DFT results

Within hybrid DFT (HSE06), the complex formed by La replacing Al and Y replacing Al (La_{Al}–Y_{Al}) in alpha-Al2O3 (charge -1, spin 1/2, about C1 symmetry, nucleus: Al with 6 O at 1.80 to 1.99 Å, 4.72 Å from the atom with the most spin) (remark: the isotropic part lacks core polarization) is found to have a ²⁷Al Fermi contact coupling A_iso of 50.4 MHz and an axial part b of the aluminum-27 hyperfine interaction (A∥ = A_iso + 2b) of 1.56 MHz.
The complex formed by Y replacing Al and a vacancy on the Al sublattice (Y_{Al}–V_{Al}) in wurtzite AlN (charge 0, spin 3/2, about Cs symmetry, nucleus: Al with 4 N at 1.87 to 1.89 Å, 1.87 Å from the atom with the most spin, mean of 2 alike) was studied in PBEsol on HSE06 geometries (remark: the isotropic part lacks core polarization), where its ²⁷Al Fermi contact coupling A_iso equals -7.89 MHz and its axial part b of the aluminum-27 hyperfine interaction (A∥ = A_iso + 2b) equals 0.34 MHz.